{"formula": "rutile SnO2", "case": "Pt_Sn, charge +1, spin 1/2, about D2h symmetry, nucleus: Sn with 6 O at 2.06 to 2.08 Å, 3.2 Å from the atom with the most spin, mean of 2 alike", "xc": "PBEsol on HSE06 geometries", "remark": "the isotropic part lacks core polarization", "¹¹⁹Sn isotropic hyperfine parameter [MHz]": 40.6, "¹¹⁹Sn dipolar hyperfine coupling T (A∥ = a_iso + 2T) [MHz]": 0.26}